Simulation summary

Ti3Pt4Sb4 [I-42m, tetragonal], calculated at 300 K by r2SCAN meta-GGA → median mean free path of heat carriers 140 nm, thermal-conductivity-weighted median phonon group velocity 2.2 km/s, median τ of heat-carrying phonons 55 ps
La2SiO4Se [Pbcm], at 600 K by r2SCAN meta-GGA → median mean free path of heat carriers 2.9 nm, thermal-conductivity-weighted median phonon group velocity 1.9 km/s, median τ of heat-carrying phonons 1.9 ps